{"formula": "Al₃As₄In", "sg": "No. 215", "case": "B dopant on an As site (B_As), an ordered alloy", "xc": "r2SCAN meta-GGA", "distance from the B atom to its nearest neighbour, Al (charge -1) [Å]": 2.13, "displacement of the B atom from the lattice site (charge -1) [Å]": 0.09}